Calculated properties

the formation of the TiO⁺/H⁻ ion pair in electron collisions with free Ti(O)H molecules was studied in r²SCAN-D4//ωB97X-D3(BJ) (remark: not checked against measurements), where its minimum energy thermochemically required for the reaction at 0 K equals 8.72 eV.

Within HSE06 (relaxed in HSE06), hydrogen interstitial defect in a-In-Ga-O, In/Ga = 1/1 (remark: a learned potential made the glass; not checked against measurements; the RPA puts such levels lower in energy; some of its traps are shallow in r2SCAN, and may ionise in a larger cell) is found to have a σ[ε(+1/-1)] over samples, each charge at its lowest-energy site of 0.20 eV.

the gas-phase dissociative ionization e⁻ + OsO2F → OsOF⁺ + O + 2 e⁻ was studied in B2GP-PLYP-D3(BJ)//ωB97X-D3(BJ) (remark: not checked against measurements; a ground state's spin is unsure), where its minimum energy thermochemically required for the reaction at 0 K equals 15.77 eV.

Within HSE06 on r²SCAN geometries, an O atom (bonded to 1 Ga and 3 Zn; 3.92 Å from the defect) at interstitial H (charge -1; as H on metal; nearest metals Zn at 1.6 Å, Ga at 2.6 Å, Zn at 2.6 Å, Zn at 3.0 Å and Ga at 3.1 Å) in amorphous gallium zinc oxide with an atomic Ga:Zn ratio of 1:1 (remark: such values missed their lab check; a learned potential made the glass; usually not the lowest form at this charge) is found to have a ¹⁷O quadrupole coupling constant (C_Q) of 4.11 MHz.

gaseous Ru(CO)4(thf) (thf: tetrahydrofuran) was studied in PBE0-D3(BJ), where its shortest Ru–C bond distance between the central atom and a ligand equals 1.849 Å, its r_max(Ru–C), central atom to ligand equals 1.939 Å, its Ru-O bond distance, center to ligand equals 2.191 Å, its q_IAO of the central Ru equals 0.54 e and its Bader charge of the central Ru atom equals 0.77 e.

Within rev-vdW-DF2//r²SCAN+rVV10, the reaction Ru(PhEt)(Et-chd·H)* + H2 → Ru(Et-chd·H)(H2)* + PhEt on Cu2O(100) with 5.6 bridging OH per nm² (a model of copper's native oxide), carrying the product of O-H* + Ru(PhEt)(Et-chd) → O-Ru(PhEt)(Et-chd·H)* (simulation cell cross-section 1.43 nm²) (remark: not checked against measurements) is found to have an overall reaction energy, separated reactants to separated products of 0.70 eV.

Within rev-vdW-DF2, MoF₆(ads) on clean Co(0001) (coverage 1.19 per nm², reacted: split into MoF5 (on Co) and F (on Co), 1 Mo-F bond opened) (remark: the same calculation in r2SCAN+rVV10 missed its lab check; other products may be lower) is found to have a ΔE_ads, reactive, from the gas phase (exothermic < 0) of -1.38 eV.

the gas-phase reaction Mo(NtBu)2H(StBu) → Mo(NtBu)2 + tBuSH was studied in r²SCAN-D4//PBE0-D3(BJ) (remark: not checked against measurements; the saddle lies below the separated products; the program warned about an electronic state; the products need a change of spin), where its single-step enthalpy barrier at 298 K equals 203.5 kJ mol⁻¹.

A S dopant on an O site (SO) in tungsten trioxide (P2₁/c) (occupying 4e with 2 W neighbours at an average 1.97 Å) was studied in r²SCAN with HSE06 band edges (remark: a lower state may be missing; such peaks were too low in GaN), where its luminescence peak if a centre of charge 0 captures a hole radiatively equals 0.98 eV.

V_O near the a-SiO₂/a-InGaZnO₄ interface (6.3 Å into the amorphous InGaZnO4 from interface 2, total charge +1, reaction: H in the O vacancy → the vacancy + H on a nearby anion) was studied in r²SCAN + transition-state theory with a kT/h prefactor (remark: one path at one site in one model; not checked against measurements), where its log10 k_f (k_f in s⁻¹, ZPE-corrected) at 125 °C equals -3.9, its log10 k_f (k_f in s⁻¹, ZPE-corrected) at 400 °C equals 3.2, its log10 k_r (s⁻¹, ZPE-corrected, T = 125 °C) equals 6.1 and its log10 k_r (s⁻¹, ZPE-corrected, T = 400 °C) equals 9.1.

Within r²SCAN on r²SCAN+rVV10 geometries, an O atom (in C9H21O6Ti; bonded to H and O; donating an H bond to O) of the adsorbed product of the step O-Ti(OiPr)3* + O3 → O-Ti(OiPr)2(OCMe2-OOOH)* (earlier: Ti(OiPr)4 binds at O-H and loses OiPr as iPrOH) on surface-hydroxylated anatase TiO₂(001) (4.7 OH_t/nm²) (surface coverage 0.78 nm⁻²) (remark: the real surface's full reconstruction is left out; the product may have lower forms; less sure, as electrons probably drifted into a level that the hole pulls down) is found to have a final-state Bader charge of O, including the core-hole charge of -0.34 e and a Bader electron gain ΔN of the adsorbate in response to core ionization (overestimates the transferred charge) of 0.13.

the gas-phase dissociation WOCl4(OH2)⁻ → WCl4(OH2) + O⁻ was studied in ωB97M-V//ωB97X-D3(BJ) (remark: not checked against measurements), where its D(0 K) equals 7.91 eV.

One H2 molecule in fluorosilicate glass (SiOF) with 7% F (modelled as Si36F8O68) (at one cell's lowest site, centred 2.97 Å from the nearest atom of the undisturbed glass, closest contact H to F 2.71 Å) was studied in r²SCAN+rVV10 (remark: not checked against measurements; the glass is a bond-switching model), where its energy of solution from the gas phase (negative if energetically favourable) equals -0.13 eV and its zero-point energy correction to the solution energy equals 0.06 eV.

Within RPBE + harmonic transition-state theory on rescaled r²SCAN geometries and vibrations, B diffusing interstitially in titanium disilicide (Fddd) (slowest direction [001], axes chosen so that a < b < c) (remark: not checked against measurements) is found to have a common logarithm of the diffusion constant in m² s⁻¹ at 100 °C of -30.7, a common logarithm of the diffusion constant in m² s⁻¹ at 400 °C of -19.7, a common logarithm of the diffusion constant in m² s⁻¹ at 800 °C of -14.6, a diffusion E_a (local Arrhenius slope, 400 °C) of 1.83 eV and a log10 D_0 (D_0 in m²/s, T = 400 °C) of -5.9.

Within RPBE//rev-vdW-DF2, the reaction Al(CH3CH(CH2)CH3)3* → Al(CH3CH(CH2)CH3)2* + CH3CH(CH2)CH3* on Al-terminated γ-TiAl(110) is found to have a saddle-point energy with respect to the gaseous reactant of 0.59 eV.

Within rev-vdW-DF2, the band of the rock of NH2 bonded to Si (2 modes per cell) at the reacting site before the step N-H* + SiMe3Cl → N-SiMe2Cl* + CH4 on β-Si3N4(0001) with 6.0 NH2 and 6.0 NH per nm² (1.5 nm² cell) (remark: not checked against measurements; less sure, as it couples to atoms that were held) is found to have an infrared band strength per cell for out-of-plane polarisation of 2.9 km/mol.